DFT-LDA predicts that As incorporated on the C sublattice in YAlCO [No. 186] (1/8 substitution) has a calculated largest Eg near the Fermi energy of 0.936 eV and a calculated occupied-unoccupied gap of 0.000 eV.